crystal	case	method	remark	result
CH2CHCHCH adsorbed on θ-CuAl2(001) with Al termination	-	optB88-vdW//rev-vdW-DF2	the same calculation in rev-vdW-DF2 missed its lab check	formation energy with CH4(g) and H2(g) as reference states 3.40 eV
otherwise hydrogen-covered silicon (110) face	band of the Si-H stretch of SiH2 bonded to two Si (2 modes per cell) at the reacting site before the step Si2H5* → SiH* + SiH4(g) (at two bonded surface atoms (Si-Si2H5 and Si-H)), cell area 1.3 nm²	r2SCAN+rVV10	-	mean bond distance of the stretching bonds 1.487 Å; Cartesian harmonic force constant k coupling the two atoms along their bond 16.4 eV/Å²